First-principles data

According to r2SCAN, LiMgIr2As in Cc, No. 9 has a D_calc of 9.33 g/cm³, a decomposition energy ΔEd (compound minus competing phases) of 151 meV atom⁻¹, a cohesive energy Ec of 4.47 eV/atom and a DOS at the Fermi level of 0.16 per eV per atom.
At the r2SCAN level, LiCo2O4 spinel shows a D_calc of 5.04 g/cm³, a decomposition energy ΔEd (compound minus competing phases) of -35 meV atom⁻¹, a cohesive energy Ec of 4.72 eV/atom and a DOS at the Fermi level of 0.60 per eV per atom.
At the PBE level, TiVCl6 in R-3, No. 148 shows a D_calc of 2.86 g/cm³, a decomposition energy ΔEd (compound minus competing phases) of 86 meV atom⁻¹, a cohesive energy Ec of 3.81 eV/atom and a DOS at the Fermi level of 0.22 per eV per atom.
According to optB86b-vdW, PbAu2S2 in C2/c, No. 15 has a D_calc of 9.11 g/cm³ and a decomposition energy ΔEd (compound minus competing phases) of 25 meV atom⁻¹.
According to r2SCAN, Hg2SiO3(CO3) in Pmc2_1, No. 26 has a D_calc of 6.07 g/cm³, a decomposition energy ΔEd (compound minus competing phases) of 71 meV atom⁻¹ and a cohesive energy Ec of 4.45 eV/atom.
According to LDA, Ac2HAsO2 in Imm2 has a D_calc of 8.30 g/cm³.
At the r2SCAN level, beta-magnesium pyrophosphate shows a D_calc of 3.15 g/cm³ and a cohesive energy Ec of 5.50 eV/atom. As measured, Mg2P2O7 (monoclinic, P21/c) has a density of 3.058 g/cm³.
According to r2SCAN, SrAu2Ge2 in I4/mmm, No. 139 has a D_calc of 9.71 g/cm³, a decomposition energy ΔEd (compound minus competing phases) of -7 meV atom⁻¹, a cohesive energy Ec of 3.79 eV/atom and a DOS at the Fermi level of 0.30 per eV per atom. Measurements on it find a density of 9.89 g/cm³ (ThCr2Si2 type, X-ray density, X-ray diffraction).
According to r2SCAN, Mn2Rh4AlGe in P4/nmm, No. 129 has a D_calc of 9.46 g/cm³, a decomposition energy ΔEd (compound minus competing phases) of -14 meV atom⁻¹, a cohesive energy Ec of 5.20 eV/atom and a DOS at the Fermi level of 0.17 per eV per atom.
According to r2SCAN, Y2Pt2AuPb2 in P-4m2, No. 115 has a D_calc of 12.17 g/cm³, a decomposition energy ΔEd (compound minus competing phases) of 60 meV atom⁻¹, a cohesive energy Ec of 4.90 eV/atom and a DOS at the Fermi level of 0.38 per eV per atom.
According to r2SCAN+rVV10, La2SBr2 in R-3m, No. 166 has a D_calc of 5.16 g/cm³, a decomposition energy ΔEd (compound minus competing phases) of -18 meV atom⁻¹, a cohesive energy Ec of 5.16 eV/atom and a DOS at the Fermi level of 0.34 per eV per atom.
According to r2SCAN+rVV10, RbCu2As4 in Fddd, No. 70 has a D_calc of 5.57 g/cm³, a decomposition energy ΔEd (compound minus competing phases) of 20 meV atom⁻¹, a cohesive energy Ec of 3.26 eV/atom and a DOS at the Fermi level of 0.20 per eV per atom.